{"compound": "elementary step SiH(CH3)3* → SiH(CH3)2* + CH3* on Ir(111) at an F precoverage of 11.6 nm⁻²", "system": "slab cell with a surface area of 1.03 nm²", "method": "r²SCAN+rVV10//rev-vdW-DF2", "remark": "the same calculation in rev-vdW-DF2 missed its lab check on clean surfaces' barriers; an adsorbed state may be short-lived; only an estimate, as no saddle converged", "intrinsic activation energy of the surface step, from the adsorbed reactant [eV]": 0.46}
{"compound": "the reaction Ti(C6H6)2* → Ti(C6H6)* + C6H6* on Si-terminated C54-TiSi2(111) precovered with 8.8 Cl per nm²", "system": "1.82 nm² cell", "method": "optB88-vdW//rev-vdW-DF2", "remark": "the same calculation in rev-vdW-DF2 missed its lab check on clean surfaces' barriers; the surface itself rearranges; an adsorbed state may be short-lived; the layer has a lower arrangement that the search missed; the barrier may be far too high, as the path may not begin at the reactant's lowest pose; the layer rearranges into a higher form than its reference, and a lower one may exist; may include a further rebuilding of the surface; DFT didn't follow the whole path", "intrinsic activation energy of the surface step, from the adsorbed reactant [eV]": 0.20}
{"compound": "reaction HfCp(NH)Cl* → Hf(NH)Cl* + (Cp)* on Hf/N-terminated HfN(100)", "method": "r²SCAN+rVV10//rev-vdW-DF2", "remark": "the same calculation in rev-vdW-DF2 missed its lab check; the barrier may be too low, as DFT didn't follow the whole path; a much lower path may exist; DFT didn't follow the whole path", "intrinsic activation energy of the surface step, from the adsorbed reactant [eV]": 1.46}
{"compound": "H2* → 2 H* on Al/Ni-terminated NiAl(110) with 14.9 H atoms per nm² preadsorbed", "system": "slab cell with a surface area of 0.94 nm²", "method": "rev-vdW-DF2", "remark": "this method missed its lab check on clean surfaces' barriers; DFT didn't follow the whole path", "intrinsic activation energy of the surface step, from the adsorbed reactant [eV]": 0.42, "apparent activation barrier, referenced to the gas-phase reactant [eV]": 0.32}
{"compound": "splitting of Al(CH3)3Cl* into co-products Al(CH3)2Cl* and CH3* on the (0001) face of ruthenium", "method": "optB88-vdW//rev-vdW-DF2", "remark": "the same calculation in rev-vdW-DF2 missed its lab check; a bond is so stretched that an adsorbate may be little more than its pieces", "intrinsic activation energy of the surface step, from the adsorbed reactant [eV]": 0.13}
{"compound": "reaction SiH3N(CH3)2* → N(CH3)2* + SiH3* on Si-terminated tetragonal MoSi2(112) precovered with 8.1 Cl per nm²", "system": "slab cell with a surface area of 1.24 nm²", "method": "r²SCAN+rVV10//rev-vdW-DF2", "remark": "the same calculation in rev-vdW-DF2 missed its lab check on clean surfaces' barriers; the surface itself rearranges; the layer has a lower arrangement that the search missed; the layer rearranges into a higher form than its reference, and a lower one may exist; may include a further rebuilding of the surface", "intrinsic activation energy of the surface step, from the adsorbed reactant [eV]": 3.45}
{"compound": "CH2N* dissociation to CH2* + N* on the CoSi2(110) surface exposing both Co and Si", "method": "r²SCAN+rVV10//rev-vdW-DF2", "remark": "the same calculation in rev-vdW-DF2 missed its lab check", "intrinsic activation energy of the surface step, from the adsorbed reactant [eV]": 1.18}
{"compound": "SiCl2(ads) → SiCl(ads) + Cl(ads) on Mo3Si(110) (Si termination, C precoverage 8.9 nm⁻²)", "system": "slab cell with a surface area of 1.35 nm²", "method": "r²SCAN+rVV10//rev-vdW-DF2", "remark": "the same calculation in rev-vdW-DF2 missed its lab check on clean surfaces' barriers; the surface itself rearranges; an adsorbed state may be short-lived; the saddle has no imaginary mode on a rigid slab; may include a further rebuilding of the surface", "intrinsic activation energy of the surface step, from the adsorbed reactant [eV]": 0.61}
{"compound": "reaction CH3* → CH2* + H* on Si-terminated NiSi2(111) precovered with 5.2 CH3 per nm²", "system": "slab cell with a surface area of 1.15 nm²", "method": "rev-vdW-DF2", "remark": "this method missed its lab check on clean surfaces' barriers", "intrinsic activation energy of the surface step, from the adsorbed reactant [eV]": 1.62, "E_a of the reverse step, with the products adsorbed apart as the reference [eV]": 0.79, "transition-state destabilisation relative to the clean surface, both energies referenced to the gas (positive = less stable) [eV]": 0.02}
{"compound": "bond scission of adsorbed CH2CCHCHCHCCH that gives CHCCHCHCHCCH* and H* on rhodium (100)", "method": "r²SCAN+rVV10//rev-vdW-DF2", "remark": "the same calculation in rev-vdW-DF2 missed its lab check", "intrinsic activation energy of the surface step, from the adsorbed reactant [eV]": 0.24, "apparent activation barrier, referenced to the gas-phase reactant [eV]": -7.10}
{"compound": "AlClF(ads) → AlCl(ads) + F(ads) on Al-terminated Ni2Al3(10-11)", "method": "RPBE//rev-vdW-DF2", "intrinsic activation energy of the surface step, from the adsorbed reactant [eV]": 0.31}
{"compound": "reaction MoCp(CO)2(NO)* → MoCp(CO)(NO)* + CO* on Mo(110) precovered with 9.1 CO per nm²", "system": "slab cell with a surface area of 1.75 nm²", "method": "rev-vdW-DF2", "remark": "this method missed its lab check on clean surfaces' barriers; an adsorbed state may be short-lived; the barrier may be too high, as the path starts above the reactants' lowest state", "intrinsic activation energy of the surface step, from the adsorbed reactant [eV]": 1.46}
{"compound": "the reaction WBr5* → WBr4* + Br* on Si-terminated tetragonal WSi2(112) precovered with 4.8 CH3 per nm²", "system": "1.24 nm² cell", "method": "rev-vdW-DF2", "remark": "this method missed its lab check on clean surfaces' barriers; the surface itself rearranges; the layer rearranges into a higher form than its reference, and a lower one may exist", "intrinsic activation energy of the surface step, from the adsorbed reactant [eV]": 0.32, "transition-state destabilisation relative to the clean surface, both energies referenced to the gas (positive = less stable) [eV]": 2.87}
{"compound": "the reaction Si3H8* → SiH3SiHSiH3* + H* on Si-terminated TaSi2(10-12) precovered with 11.8 Si per nm²", "system": "1.53 nm² cell", "method": "optB88-vdW//rev-vdW-DF2", "remark": "the same calculation in rev-vdW-DF2 missed its lab check on clean surfaces' barriers", "intrinsic activation energy of the surface step, from the adsorbed reactant [eV]": 0.59, "E_a of the reverse step, with the products adsorbed apart as the reference [eV]": 1.75, "apparent activation barrier, referenced to the gas-phase reactant [eV]": -0.18}
{"compound": "Al(C2H5)2* → Al(C2H5)* + C2H5* on Al/Ru-terminated RuAl(110)", "method": "RPBE//rev-vdW-DF2", "intrinsic activation energy of the surface step, from the adsorbed reactant [eV]": 0.03}
{"compound": "SiF3CH3_ad → CH3_ad + SiF3_ad on ZrSi2(021) (Si-term., c < a < b)", "method": "RPBE//rev-vdW-DF2", "remark": "the reactant is unbound in this method, so this means little", "intrinsic activation energy of the surface step, from the adsorbed reactant [eV]": 1.82}